Calculated properties

At the HSE level, a pair made of a boron-on-silicon substitution and an aluminum-on-silicon substitution in zircon-type hafnium silicate (in its lowest form at each charge) (remark: not checked against measurements) shows a transition level above valence band (0/-1) of 1.34 eV, a pressure coefficient of the transition level's height above the valence band (0/-1) of -26 meV/GPa and a pressure coefficient of the transition level's depth below the conduction band (0/-1) of 51 meV/GPa.

According to GGA-PBEsol, the noncentrosymmetric orthorhombic Pca2₁ polymorph of ZrO2 ((101) film at 0% biaxial strain, uniform polarization reversal with oxygen crossing the cation planes, through Pbcm) (remark: not checked against measurements) has a switching barrier of 140.6 meV per formula unit and a spontaneous polarization (half the charge switched along c) of 66.2 μC/cm².

According to ωB97M-V//ωB97X-D3(BJ), the gas-phase dissociation Co(CO)2(NO)(thf)⁻ (in loosely held pieces) → Co(CO)(NO)(thf)⁻ (as loosely held pieces) + CO (thf: tetrahydrofuran) (remark: not checked against measurements; spin-contaminated) has a dissociation energy at 0 K of 1.28 eV.

According to GGA-PBEsol, the band of the Si-N stretch of NH2 bonded to Si (mixed with the motion of the slab's own bonds; the lower in wavenumber of 2 such; one mode per cell) at the reacting site after the step N-H* + Hf(NMe2)4 → N-Hf(NMe2)3* + HNMe2 on (0001) surface of β-Si3N4 bearing 6.0 NH2 and 6.0 NH per square nanometer (1.5 nm² cell) (remark: not checked against measurements; the product may have lower forms; less sure, as it couples to atoms that were held; rough, from few k-points) has an infrared intensity (per cell, summed over both in-plane directions) of 67 km/mol.

At the rev-vdW-DF2 level, an ordered monolayer of the thiol C6H6S (R-SH → RS* + ½ H2, R = phenyl) on bare θ-TaN(0001), ending in Ta (3.36 molecules per nm², 1 per cell) (remark: this kind of calculation missed its lab check; such tilts were far too large; a ring has leant over, and binds through its carbons) shows a tilt of the tails from the surface normal of 65 degrees.

At the rev-vdW-DF2 on r2SCAN+rVV10 geometries level, single Cs atom on freestanding 1T-PtS2 monolayer with two S vacancies at nearest sites on opposite faces (remark: not checked against measurements; the empty opening is metastable) shows a barrier to pass through the sheet from where it lands of 4.87 eV.

At the RPBE on r2SCAN+rVV10 geometries level, the short-circuited TaN(111)/Pca2_1-Hf0.5Zr0.5O2(001)/TaN(111) heterostructure with each electrode terminated by its Ta plane (8 cation planes thick, ordered alloy, rock-salt TaN strained to fit the film, abrupt single-domain model, polarization counted from cubic fluorite, with 1/2 N added for each outermost cation at its top interface, at the top electrode) (remark: the same calculation in r2SCAN+rVV10 missed its lab check; an electrode reconstructed; includes any change in the interface's bonding) shows a change in the electron barrier on polarization switching (pointing away from the electrode minus toward it) of 0.08 eV.

At the HSE06 on r2SCAN geometries level, β-Ga2O3 (space group C2/m) doped with 1.6×10²¹ cm⁻³ P (4.17% substitution on the Ga sublattice) (periodic array of neutral dopants, site beside 4 O, at the undoped r2SCAN lattice, site symmetry m, no spin-orbit coupling) (remark: not checked against measurements; another form is close in energy, and other methods may prefer it) shows a band velocity relative to the undoped band's (corrected for the array's band folding, conduction band, at the level that one electron per dopant would reach) of 0.95, a spectral weight kept by the unfolded band (conduction band, at the level that one electron per dopant would reach) of 79 %, a share of the band on P (conduction band, at the level that one electron per dopant would reach) of 2.6 % and a share of the band on the replaced atom before doping (conduction band, at the level that one electron per dopant would reach) of 2.0 %.

At the harmonic transition-state theory on optB88-vdW//rev-vdW-DF2 level, the reaction Ru(tmm)(CO)3* → Ru(tmm)(CO)2* + CO* on Al-terminated RuAl(100) precovered with 14.9 Al per nm² (1.61 nm² cell, tmm: trimethylenemethane) (remark: the same calculation in rev-vdW-DF2 missed its lab check on clean surfaces' barriers; the surface itself rearranges; an adsorbed state may be short-lived; the saddle has no imaginary mode on a rigid slab; the layer is metastable; may be too fast, as any rise to the separated fragments isn't counted) shows a log10 of the forward rate constant in s⁻¹ (200 °C) of 12.4, a log10 of the forward rate constant in s⁻¹ (300 °C) of 12.4 and a log10 of the forward rate constant in s⁻¹ (400 °C) of 12.5.

At the r2SCAN+rVV10 level, wurtzite ZnO with Cd on 8.33% of the cation sites ((0001) film at +3% biaxial strain, one quasi-random Zn44Cd4O48 cell, lowest unconstrained path found for polarization reversal in 48 formula units) (remark: not checked against measurements) shows a switching barrier of 48.0 meV per formula unit.

According to r2SCAN ΔSCF on r2SCAN+rVV10 geometries, a surface O atom (bonded to 2 Al, and to Si of the adsorbate; level with the adsorbate-free surface's top heavy atom; one of 3 alike) beside the adsorbed product of the step O-H* + (O)2SiHCl* → (O)3SiH* + HCl (earlier: SiHCl3 binds at O-H and loses Cl as HCl, then the grafted group loses Cl as HCl to another O-H) on hydroxylated α-Al2O3(0001) surface with 15.3 bridging OH groups per nm² (coverage 0.73 per nm²) (remark: its lab check passed, but had no case like this; the product may have lower forms) has a core-level O 1s binding energy (from the vacuum level of the adsorbate-free surface, calibrated to one measured line) of 534.96 eV, a core-level O 1s binding-energy shift (relative to the substrate's own line) of 0.72 eV, an initial-state part of the O 1s shift (relative to the substrate's own line) of 0.20 eV and a final-state (screening) part of the O 1s shift (relative to the substrate's own line) of 0.52 eV.

According to LDA, bilayer α-In2Se3-type In2S3 with neither fourfold side at the interface, sliding from AbBcA BaCcB to AbBcA CbAaC stacking (under a vertical pressure of 1 GPa, sites lettered from the bottom, anions in capitals) (remark: not checked against measurements) has a 2D elastic constant C11 of one layer of 82.9 N/m and a 2D elastic constant C12 of one layer of 33.3 N/m.